Calculated properties

Within r²SCAN, LaTa₂Ir₂ (space group I4/mmm, No. 139) is found to have a ⟨q_Bader⟩(La) of 1.52 e, a ⟨q_Bader⟩(Ta) of 1.22 e and a ⟨q_Bader⟩(Ir) of -1.98 e.